Simulation summary

formula & space group & system & theory & remark & hole effective mass (harmonic mean over directions) [mₑ] \\
\hline
C$_4$H$_5$N$_2$O$_3$P & #14 & at 1 GPa & DFT-LDA & doubtful & 2.322 \\
BaO$_9$Sr$_2$Ti$_3$ & #164 & - & r²SCAN & doubtful & 1.166 \\